Computed values

Task: estimate the DFT (r2SCAN) result for the 119Sn Mössbauer spectrum of Ir4InSn6 (I-42m).
Answer: mean IS (vs. CaSnO3 or SnO2) 1.79 mm/s

Task: estimate the hybrid DFT (HSE06) result for rubidium uranium zirconium oxide (Rb2U3ZrO12) (R-3m).
Answer: computed bandgap 3.75 eV

Q: What does r2SCAN+rVV10 give for C13H11NO (P-1)?
A: The N 2p orbital occupancy per atom is 3.8 and the normalized first moment of the occupied N 2p projected density of states about the VBM is -5.90 eV.

Q: What does DFT (r2SCAN) give for bismuth vanadium oxide (Bi6VO12) (R-3)?
A: The bulk resistivity times mean free path along the axis where the product is largest is 86.5 ×10⁻¹⁶ Ω m².